DFT results

amorphous phase of GeSe, reaction Ge-Ge + H2 → Ge-H + H-Ge of one molecule with one Ge-Ge bond, for cleavage of one 2.7 Å bond chosen for its low TS energy, with attack on Ge bound to 3 Se and 1 Ge, the leaving-group Ge joined to 2 Se and 2 Ge at 101°, 113° and 127° to the cleaved bond | PBE0-D3(BJ) on r2SCAN+rVV10 geometries (remark: a learned potential made the glass) | calculated gap of the cell at Γ (before the molecule comes): 1.92 eV | calculated gap of the cell at Γ (with the molecule beside it, before it reacts): 1.83 eV | calculated gap of the cell at Γ (at the transition state): 1.81 eV | calculated gap of the cell at Γ (in the product): 1.86 eV
reduced-density amorphous InGaZnO4 (ρ = 5.53 g cm⁻³), O atom (neighbours In at 2.05 Å (which has 5 O), In at 2.08 Å (5 O), In at 2.13 Å (6 O); 2.53 Å from the defect) at an O vacancy with one H 2.7 Å away (charge -1; as H on metal; the missing O was bonded to 1 Ga and 2 Zn; the metals nearest to the vacant site are Ga at 1.4 Å, Zn at 1.8 Å, Ga at 2.9 Å, Zn at 3.4 Å and Ga at 3.7 Å) | LAK ΔSCF on r2SCAN geometries (remark: not checked against measurements; a learned potential made the glass; metals trap two of the electrons, and in HSE06 such forms are almost never as stable as charge +1; without the cell's charged background, about 0.2 eV higher per unit of positive charge) | core-level O 1s binding-energy shift (relative to its element's mean in the defect-free film): -0.49 eV
H-covered diamond(110), reaction H(g) + H* → H2(g) (abstraction by a radical) at a surface C atom, 1.07 nm² cell | r2SCAN+rVV10 | zero-point correction to the activation barrier (from the adsorbed state): -0.07 eV | zero-point correction to the transition-state energy (relative to the separated reactants): -0.06 eV | zero-point correction to the adsorption energy before reaction: 0.01 eV | zero-point correction to the reaction energy (from the separated reactants to the separated products): -0.08 eV
pristine Ru(0001), band of the skeletal bend at C bonded to O, two Ru and W (mixed with the skeletal bend at C bonded to O and W; skeletal bend at W bonded to five C and four Ru; the highest in wavenumber of 3 such; one mode per cell) at the reacting site before the step W(CO)5* → W(CO)4* + CO* (earlier: W(CO)6 dissociates at its bond to CO), cell area 1.0 nm² | DFT (PBEsol) (remark: such values missed their lab check in r2SCAN+rVV10) | harmonic wavenumber: 517 cm-1
the gas-phase dissociative electron attachment e⁻ + Hf(OMe)4(thf) → Hf(OMe)3(thf)⁻ (as loosely held pieces) + OCH3, thf: tetrahydrofuran | PBE0-D3(BJ)//ωB97X-D3(BJ) (remark: not checked against measurements) | thermochemical threshold energy at 0 K: 4.77 eV
hydroxylated monoclinic HfO2(-111), with 2.3 terminal OH and 2.3 bridging OH per nm², after adding 6.1 HF per nm², one impact of a neutral 25 eV Ar atom, along the surface normal, aiming point 0.1 Å from the uppermost Hf atom, trajectory missing H 0.9 Å above the top by 1.56 Å and H 0.8 Å above the top by 1.62 Å, 0 K slab, at the instant of maximum force on the projectile | r2SCAN molecular dynamics (remark: the total energy wasn't well conserved; one trajectory, not a mean) | kinetic energy of the projectile: 11.82 eV
a-InGaZnO (In:Ga:Zn = 3:1:1), Zn atom (neighbours O at 1.94, 1.95 and 1.99 Å; H at 1.70 Å; nearest metal In at 3.04 Å; 1.7 Å from the defect) at an O vacancy holding one H (charge -1; as H on metal; the missing O was bonded to 2 In and 2 Zn; nearest metals Zn at 1.8 Å, Zn at 1.9 Å, In at 2.1 Å, In at 2.6 Å and Zn at 3.7 Å) | LAK on r2SCAN geometries (remark: such values missed their lab check; a learned potential made the glass; it may ionize in a larger cell; metals trap two of the electrons, and in HSE06 such forms are almost never as stable as charge +1) | quadrupole coupling C_Q of ⁶⁷Zn: 6.1 MHz | field-gradient asymmetry η: 0.62
γ-InSe, point defect Cr(i) | DD-RSH-CAM (remark: a lower state may be missing; less sure for a partly filled d or f shell; this method missed its lab check) | transition level above valence band (+2/+1): 0.71 eV | transition level below conduction band (+2/+1): 0.74 eV